Simulation summary

Calculations on the reaction Mo(CH2CHCH2)Cp(CO)2(g) + 4 N2H4(g) → Mo(s) + 8 HCN(g) + 2 CO(g) + 9 H2(g) with ωB97M(2) with measured sublimation enthalpies (remark: the same calculation in ωB97M-V missed its lab check) yield a ΔH_r at 298 K of 6.77 eV.
With ωB97M(2) with measured sublimation enthalpies, we obtain for the reaction RuOF4(g) + 3 CO(g) → Ru(s) + 2 CF2O(g) + CO2(g) (remark: the same calculation in ωB97M-V missed its lab check) a ΔH_r at 298 K of -5.22 eV.